Calculated properties

When Ba2La3Cu4O11 (I4mm) is calculated with r²SCAN, the heat of formation is -2.29 eV/atom.
We ran r²SCAN on NbVO5 (P4/nmm) and found that its mean atomic volume is 13.4 Å^3/atom.
We ran r²SCAN on Y2OS2 (#14) and found that its heat of formation is -2.95 eV/atom.
We ran r2SCAN+rVV10 on NaSb (P21/c) and found that its net spin moment is 0.00 Bohr magnetons per atom.
We ran r²SCAN on Mn2RuBr7 (#12) and found that its net spin moment is 0.00 Bohr magnetons per atom.
We ran r2SCANh on Li4NCl (#166) and found that its theoretical smallest valence-to-conduction band separation at the same k-point is 3.15 eV, its ρ_calc is 1.73 g/cm3 and its energy relative to competing phases is -7 meV atom⁻¹.
When GdPtBi (F-43m) is calculated with r²SCAN, the ρ_calc is 12.15 g/cm3, the cohesive energy per atom is 5.12 eV/atom and the N(E_F) is 0.01 per eV per atom.
When Fe7Ge (#229) (double counting: fixed, kelvin: 600) is calculated with PBEsol+DMFT at 600 K with a fixed double counting, paramagnetic, the DMFT spectral gap in the paramagnetic state is 0.0 eV, the max. long-lived local moment m_z (DMFT, PM phase) is 2.3 μB and the maximum root-mean-square z component of the instantaneous local moment in DMFT is 2.59 μB.